Computed values

Within DFT-r2SCAN, an unsupported (100) film with a thickness of 2.9 nm, made of CuAl2 (copper dialuminide) (I4/mcm, tetragonal) ([001] transport at 300 K, 29-atomic-layer slab with two Al-terminated surfaces, each cleaved 1.09 Å above the underlying Al layer) (remark: not checked against measurements) is found to have a width-normalized ballistic conductance of 32.2 G₀/nm, an area-normalized ballistic conductance of 0.861 ×10¹⁵ S/m², a ratio of ballistic conductance per cross-sectional area to that of the bulk of 0.772 and a conductivity relative to bulk at the same constant relaxation time of 0.629.
An unsupported (110) film with a thickness of 3.03 nm, made of Cu (copper) (Fm-3m, cubic) (number of atomic layers: 24, T: 300 K, transport axis: [001]) was studied in PBEsol on rescaled r2SCAN geometries (remark: not checked against measurements), where its width-normalized ballistic conductance equals 36.1 G₀/nm, its area-normalized ballistic conductance equals 0.924 ×10¹⁵ S/m², its ratio of ballistic conductance per cross-sectional area to that of the bulk equals 0.826 and its conductivity relative to bulk at the same constant relaxation time equals 0.741.
Within PBEsol + non-self-consistent spin-orbit coupling on rescaled r2SCAN geometries, an unsupported (11-20) film with a thickness of 1.78 nm, made of MoP (molybdenum phosphide) (P-6m2, hexagonal) (number of atomic layers: 11, T: 300 K, transport axis: [0001]) (remark: not checked against measurements; functionals differ widely on its moments) is found to have a width-normalized ballistic conductance of 11.4 G₀/nm, an area-normalized ballistic conductance of 0.500 ×10¹⁵ S/m², a ratio of ballistic conductance per cross-sectional area to that of the bulk of 0.660 and a conductivity relative to bulk at the same constant relaxation time of 0.283.
An unsupported (100) film with a thickness of 0.47 nm, made of Mo (molybdenum) (Im-3m, cubic) (number of atomic layers: 3, T: 300 K, transport axis: [001]) was studied in RPBE on rescaled r2SCAN geometries (remark: not checked against measurements), where its ballistic conductance per unit width for a Fermi level shift of -0.2 eV equals 9.61 G₀/nm, its ballistic conductance per unit width for a Fermi level shift of -0.1 eV equals 9.10 G₀/nm, its ballistic conductance per unit width for a Fermi level shift of +0.1 eV equals 9.34 G₀/nm and its ballistic conductance per unit width for a Fermi level shift of +0.2 eV equals 9.92 G₀/nm.
Within PBEsol on rescaled r2SCAN geometries, an unsupported (111) film with a thickness of 1.76 nm, made of Rh (rhodium metal) (Fm-3m, cubic) (thickness: 8 atomic layers, top-side adsorbate: ordered F at 8 atoms/nm², temperature: 300 K, transport direction: [1-21]) (remark: not checked against measurements) is found to have a ballistic conductance per unit width for a Fermi level shift of -0.2 eV of 37.9 G₀/nm, a ballistic conductance per unit width for a Fermi level shift of -0.1 eV of 37.1 G₀/nm, a ballistic conductance per unit width for a Fermi level shift of +0.1 eV of 34.9 G₀/nm and a ballistic conductance per unit width for a Fermi level shift of +0.2 eV of 36.5 G₀/nm.
A free-standing 0.85 nm thick (001) film of TiSi2 (Fddd) (with a the shortest axis and c the longest, 4 atomic layers, 300 K, current along [100]) was studied in PBEsol on rescaled r2SCAN geometries (remark: not checked against measurements), where its ballistic conductance per unit width for a Fermi level shift of -0.2 eV equals 5.81 G₀/nm, its ballistic conductance per unit width for a Fermi level shift of -0.1 eV equals 6.13 G₀/nm, its ballistic conductance per unit width for a Fermi level shift of +0.1 eV equals 8.59 G₀/nm and its ballistic conductance per unit width for a Fermi level shift of +0.2 eV equals 9.09 G₀/nm.
An unsupported (110) film with a thickness of 0.68 nm, made of Ir (iridium) (Fm-3m, cubic) (thickness: 5 atomic layers, top-side adsorbate: ordered N at 9.5 atoms/nm², temperature: 300 K, transport direction: [1-10]) was studied in RPBE on rescaled r2SCAN geometries (remark: not checked against measurements), where its width-normalized ballistic conductance equals 11.1 G₀/nm, its area-normalized ballistic conductance equals 1.25 ×10¹⁵ S/m², its ratio of ballistic conductance per cross-sectional area to that of the bulk equals 0.626 and its conductivity relative to bulk at the same constant relaxation time equals 0.419.
An unsupported (100) film with a thickness of 0.72 nm, made of NiAl (nickel monoaluminide) (Pm-3m, cubic) (conduction along [010] at 300 K, 5 layers of atoms, each face ending in aluminum) was studied in RPBE on rescaled r2SCAN geometries (remark: not checked against measurements; a slightly lower magnetic state may exist), where its ballistic conductance per unit width for a Fermi level shift of -0.2 eV equals 9.11 G₀/nm, its ballistic conductance per unit width for a Fermi level shift of -0.1 eV equals 10.5 G₀/nm, its ballistic conductance per unit width for a Fermi level shift of +0.1 eV equals 12.5 G₀/nm and its ballistic conductance per unit width for a Fermi level shift of +0.2 eV equals 12.7 G₀/nm.
Within r2SCAN on rescaled PBEsol geometries, an unsupported (100) film with a thickness of 2.96 nm, made of CoAl (cobalt aluminide) (Pm-3m, cubic) (conduction along [010] at 300 K, 21 layers of atoms, each face ending in aluminum) (remark: not checked against measurements; a lower magnetic state may have been missed) is found to have a ballistic conductance per unit width for a Fermi level shift of -0.2 eV of 17.6 G₀/nm, a ballistic conductance per unit width for a Fermi level shift of -0.1 eV of 17.6 G₀/nm, a ballistic conductance per unit width for a Fermi level shift of +0.1 eV of 19.1 G₀/nm and a ballistic conductance per unit width for a Fermi level shift of +0.2 eV of 24.0 G₀/nm.
Within RPBE on rescaled r2SCAN geometries, an unsupported (111) film with a thickness of 1.24 nm, made of NiSi2 (nickel disilicide) (Fm-3m, cubic) (12 atomic layers thick, terminated on each side by Si 0.78 Å above the next Ni plane before relaxation, ordered top-side O adsorption at 8×10¹⁴ atoms/cm², [1-21] transport at 300 K) (remark: not checked against measurements) is found to have a width-normalized ballistic conductance of 7.53 G₀/nm, an area-normalized ballistic conductance of 0.461 ×10¹⁵ S/m², a ratio of ballistic conductance per cross-sectional area to that of the bulk of 0.744, a conductivity relative to bulk at the same constant relaxation time of 0.563 and a ballistic conductance normalised by that of the bare film for the same transport direction of 0.836.
Within RPBE on rescaled r2SCAN geometries, a free-standing 0.66 nm thick (100) film of Ta (Im-3m) (4 atomic layers, 300 K, current along [011]) (remark: not checked against measurements) is found to have a width-normalized ballistic conductance of 6.29 G₀/nm, an area-normalized ballistic conductance of 0.730 ×10¹⁵ S/m², a ratio of ballistic conductance per cross-sectional area to that of the bulk of 0.433 and a conductivity relative to bulk at the same constant relaxation time of 0.274.
An unsupported (0001) film with a thickness of 0.99 nm, made of WC (tungsten carbide) (P-6m2, hexagonal) (conduction along [11-20] at 300 K, 7 layers of atoms, each face ending in tungsten) was studied in RPBE on rescaled r2SCAN geometries (remark: not checked against measurements), where its ballistic conductance per unit width for a Fermi level shift of -0.2 eV equals 6.92 G₀/nm, its ballistic conductance per unit width for a Fermi level shift of -0.1 eV equals 6.72 G₀/nm, its ballistic conductance per unit width for a Fermi level shift of +0.1 eV equals 5.69 G₀/nm and its ballistic conductance per unit width for a Fermi level shift of +0.2 eV equals 5.00 G₀/nm.
An unsupported (111) film with a thickness of 5.07 nm, made of Al (aluminum) (Fm-3m, cubic) (number of atomic layers: 22, T: 300 K, transport axis: [10-1]) was studied in RPBE on rescaled r2SCAN geometries (remark: not checked against measurements), where its ballistic conductance per unit width for a Fermi level shift of -0.2 eV equals 77.3 G₀/nm, its ballistic conductance per unit width for a Fermi level shift of -0.1 eV equals 77.2 G₀/nm, its ballistic conductance per unit width for a Fermi level shift of +0.1 eV equals 77.7 G₀/nm and its ballistic conductance per unit width for a Fermi level shift of +0.2 eV equals 78.0 G₀/nm.
A free-standing 0.45 nm thick (100) film of IrAl (Pm-3m) (3 atomic layers, both faces Al-terminated, 300 K, current along [010]) was studied in DFT-r2SCAN (remark: not checked against measurements), where its width-normalized ballistic conductance equals 6.01 G₀/nm, its area-normalized ballistic conductance equals 1.04 ×10¹⁵ S/m², its ratio of ballistic conductance per cross-sectional area to that of the bulk equals 3.21 and its conductivity relative to bulk at the same constant relaxation time equals 2.13.
Within RPBE on rescaled r2SCAN geometries, an unsupported (110) film with a thickness of 1.14 nm, made of WSi2 (tungsten disilicide) (I4/mmm, tetragonal) (number of atomic layers: 5, T: 300 K, transport axis: [1-10]) (remark: not checked against measurements) is found to have a width-normalized ballistic conductance of 6.47 G₀/nm, an area-normalized ballistic conductance of 0.437 ×10¹⁵ S/m², a ratio of ballistic conductance per cross-sectional area to that of the bulk of 3.29 and a conductivity relative to bulk at the same constant relaxation time of 1.81.
An unsupported (001) film with a thickness of 0.84 nm, made of NiSi (nickel monosilicide) (Pnma, orthorhombic) (12 atomic layers thick, terminated on each side by Si 0.59 Å above the next Ni plane before relaxation, current in the [100] direction at 300 K) was studied in RPBE on rescaled r2SCAN geometries (remark: not checked against measurements; a slightly lower magnetic state may exist), where its ballistic conductance per unit width for a Fermi level shift of -0.2 eV equals 4.59 G₀/nm, its ballistic conductance per unit width for a Fermi level shift of -0.1 eV equals 4.75 G₀/nm, its ballistic conductance per unit width for a Fermi level shift of +0.1 eV equals 5.74 G₀/nm and its ballistic conductance per unit width for a Fermi level shift of +0.2 eV equals 6.46 G₀/nm.
Within DFT-PBEsol, an unsupported (111) film with a thickness of 2.94 nm, made of Pt (platinum) (Fm-3m, cubic) (number of atomic layers: 13, T: 300 K, transport axis: [10-1]) (remark: not checked against measurements) is found to have a width-normalized ballistic conductance of 69.3 G₀/nm, an area-normalized ballistic conductance of 1.83 ×10¹⁵ S/m², a ratio of ballistic conductance per cross-sectional area to that of the bulk of 0.855 and a conductivity relative to bulk at the same constant relaxation time of 0.701.
Within PBEsol + non-self-consistent spin-orbit coupling on rescaled r2SCAN geometries, a free-standing 1.17 nm thick (110) film of Nb (Im-3m) (5 atomic layers, 300 K, current along [001]) (remark: not checked against measurements) is found to have a width-normalized ballistic conductance of 24.8 G₀/nm, an area-normalized ballistic conductance of 1.66 ×10¹⁵ S/m², a ratio of ballistic conductance per cross-sectional area to that of the bulk of 0.839 and a conductivity relative to bulk at the same constant relaxation time of 0.781.
An unsupported (0001) film with a thickness of 0.72 nm, made of TaN (tantalum nitride) (P-6m2, hexagonal) (conduction along [11-20] at 300 K, 5 layers of atoms, each face ending in tantalum) was studied in PBEsol on rescaled r2SCAN geometries (remark: not checked against measurements; functionals differ widely on its moments), where its ballistic conductance per unit width for a Fermi level shift of -0.2 eV equals 9.81 G₀/nm, its ballistic conductance per unit width for a Fermi level shift of -0.1 eV equals 9.41 G₀/nm, its ballistic conductance per unit width for a Fermi level shift of +0.1 eV equals 7.05 G₀/nm and its ballistic conductance per unit width for a Fermi level shift of +0.2 eV equals 5.87 G₀/nm.
Within RPBE on rescaled PBEsol geometries, an unsupported (10-10) film with a thickness of 1.06 nm, made of Co (cobalt) (P6_3/mmc, hexagonal) (conduction along [0001] at 300 K, 10 layers of atoms, each face ending in Co and cut 0.71 Å above the layer beneath) (remark: not checked against measurements) is found to have a ballistic conductance per unit width for a Fermi level shift of -0.2 eV of 13.7 G₀/nm, a ballistic conductance per unit width for a Fermi level shift of -0.1 eV of 13.6 G₀/nm, a ballistic conductance per unit width for a Fermi level shift of +0.1 eV of 14.7 G₀/nm and a ballistic conductance per unit width for a Fermi level shift of +0.2 eV of 15.0 G₀/nm.
An unsupported (100) film with a thickness of 0.46 nm, made of ZrN (zirconium nitride) (Fm-3m, cubic) (number of atomic layers: 2, T: 300 K, transport axis: [011]) was studied in PBEsol on rescaled r2SCAN geometries (remark: not checked against measurements), where its width-normalized ballistic conductance equals 7.76 G₀/nm, its area-normalized ballistic conductance equals 1.32 ×10¹⁵ S/m², its ratio of ballistic conductance per cross-sectional area to that of the bulk equals 1.15 and its conductivity relative to bulk at the same constant relaxation time equals 0.920.
A free-standing 0.71 nm thick (10-10) film of Os (P63/mmc) (6 atomic layers, both faces Os-terminated and cut 0.79 Å above the next layer, 300 K, current along [0001]) was studied in RPBE on rescaled r2SCAN geometries (remark: not checked against measurements; functionals differ widely on its moments), where its ballistic conductance per unit width for a Fermi level shift of -0.2 eV equals 10.9 G₀/nm, its ballistic conductance per unit width for a Fermi level shift of -0.1 eV equals 12.1 G₀/nm, its ballistic conductance per unit width for a Fermi level shift of +0.1 eV equals 11.4 G₀/nm and its ballistic conductance per unit width for a Fermi level shift of +0.2 eV equals 10.6 G₀/nm.
A free-standing 3.06 nm thick (100) film of Al3Sc (Pm-3m) (15 atomic layers, both faces Al-terminated, 300 K, current along [011]) was studied in RPBE on rescaled r2SCAN geometries (remark: not checked against measurements), where its width-normalized ballistic conductance equals 20.7 G₀/nm, its area-normalized ballistic conductance equals 0.516 ×10¹⁵ S/m², its ratio of ballistic conductance per cross-sectional area to that of the bulk equals 0.918 and its conductivity relative to bulk at the same constant relaxation time equals 0.877.
A free-standing 0.84 nm thick (110) film of RuAl (Pm-3m) (4 atomic layers, 300 K, current along [001]) was studied in DFT-r2SCAN (remark: not checked against measurements; magnetic here, unlike the bulk, perhaps spuriously; functionals differ widely on its moments), where its ballistic conductance per unit width for a Fermi level shift of -0.2 eV equals 11.7 G₀/nm, its ballistic conductance per unit width for a Fermi level shift of -0.1 eV equals 12.3 G₀/nm, its ballistic conductance per unit width for a Fermi level shift of +0.1 eV equals 10.8 G₀/nm and its ballistic conductance per unit width for a Fermi level shift of +0.2 eV equals 10.5 G₀/nm.